Simulation summary

crystal, space group, method, result
Ti₂Co₃Ge, #194, r2SCAN meta-GGA, magnitude of CQ(Co) 29.8 MHz; highest Co NQR frequency 6.30 MHz; electric field gradient (EFG) Vzz at germanium nuclei -5.75 ×10²¹ V/m²; quadrupole asymmetry parameter for germanium 0.00; magnitude of CQ(Ge) 27.3 MHz; highest Ge NQR frequency 4.54 MHz
Ni5Ga, Cmmm, r2SCAN meta-GGA, absorption cross section per unit volume of a small sphere in water from 400 to 700 nm 16 μm²/μm³; absorption cross section per unit volume of a small sphere in water from 700 to 1350 nm 3.6 μm²/μm³